DFT results

With DFT-PBE, we obtain for the (11-20) surface of YScAlN3 (P3m1) (9.5 Å film) (remark: doubtful: it includes the strain energy of another functional's geometry) a surface energy γ of 1.99 J m⁻².
Calculations on a (100)-oriented surface of PdAuSn$_{8}$ (#21) (6.6 Å film) with PET-OMat-S (machine-learned potential) yield a surface energy γ of 0.36 J m⁻².
With MACE-MPA-0+D3(BJ) (machine-learned potential), we obtain for the (001) surface of monoclinic ZrO2 (P21/c) (10.4 Å film) a surface energy γ of 1.49 J m⁻². In experiments on ZrO2 (monoclinic, P21/c), the mean surface energy is 3.4 J/m² (surface enthalpy, anhydrous surface, averaged over facets, calorimetry on nanoparticles).
Calculations on the (001) surface of HfTiO4 (P21) (15.1 Å film) with MACE-MPA-0 (machine-learned potential) yield a surface energy γ of 2.27 J m⁻².